HSE06 hybrid DFT run on rhombohedral ordered AlP₀.₅As₀.₅ (11-20) surface (R3m), 17.7 Å film finished: computed direct gap E_g,dir = 2.128 eV
DFT (PBEsol) run on monoclinic MgSnO₂ (010) surface (P2₁/m), 3.6 Å film finished: computed direct gap E_g,dir = 1.759 eV
DFT (PBE) run on Nb2O5 (Pmmn) finished: computed direct gap E_g,dir = 2.922 eV [experimental value: Nb2O5 (orthorhombic, Pbam): band gap 3.5 eV]
vdW-DF-cx run on WMoS3Se (Cm), sheet, 3 layers finished: computed direct gap E_g,dir = 0.926 eV